Task: estimate the r²SCAN+rVV10 result for interstitial N at the coincidence interface of Pnma NiSi(010) with two sheets of graphene (most stable site, one solute atom per 1.13 nm², matched at 4:21 surface cells, rotated by 12.6°, graphene strained by 2.4% and 1%) (remark: an idealized interface, with no sites tried inside the graphene).
Answer: nearest Si neighbour distance from the N solute 1.73 Å, nearest Ni neighbour distance from the N solute 1.99 Å, QTAIM charge of the N solute -2.00 e, magnetic moment of the N solute (Hirshfeld) 0.00 μ_B and N solute Voronoi volume 13.2 Å3

Q: What does r2SCAN give for the (011) twin boundary of C54 TiSi₂ with an interstitial N atom (most stable site, one solute atom per 1.13 nm², with a the shortest axis and c the longest)?
A: The nearest Si neighbour distance from the N solute is 1.72 Å, the nearest Ti neighbour distance from the N solute is 1.91 Å, the QTAIM charge of the N solute is -2.19 e and the N solute Voronoi volume is 9.8 Å3.

Task: estimate the r2SCAN result for N interstitial solute at the (110) TB in MnP-type NiSi (most favorable segregation site, 1 solute per 0.68 nm²).
Answer: nearest Si neighbour distance from the N solute 1.76 Å, nearest Ni neighbour distance from the N solute 1.95 Å, QTAIM charge of the N solute -2.23 e and N solute Voronoi volume 8.4 Å3

Q: What does r2SCAN give for interstitial N at the metastable form of the coincidence interface of C54 TiSi2(001) with N-terminated TiN(111) (most stable site, one solute atom per 1.38 nm², matched at 7:19 surface cells, rotated by 4.2°, TiN strained by -3.1% and -3.6%, with a the shortest axis and c the longest) (remark: an idealized interface, with no sites tried inside the TiN; the clean interface may be only metastable)?
A: The nearest Si neighbour distance from the N solute is 1.76 Å, the nearest Ti neighbour distance from the N solute is 2.21 Å, the QTAIM charge of the N solute is -2.32 e and the N solute Voronoi volume is 10.6 Å3.